DFT results

compound	space group	functional	result
Ca2Hf3O8	C2/m, monoclinic	r2SCAN	lowest zone-centre optic mode frequency (negative when imaginary) 88.42 cm⁻¹; average high-frequency dielectric constant 3.600; long-wavelength refractive index n∞ averaged over polarisation directions 1.897
Al7P5Sb2	R3m, rhombohedral	r2SCAN	lowest zone-centre optic mode frequency (negative when imaginary) 39.08 cm⁻¹